* boron in the core of the Σ = 19 (116)[1-10] symmetric tilt CSL boundary in bcc molybdenum, 1.63 at/nm² of solute: PBEsol (remark: the same calculation in r2SCAN missed its lab check) segregation energy from its most stable site in bulk Mo (negative if bound) (most stable site) -3.40 eV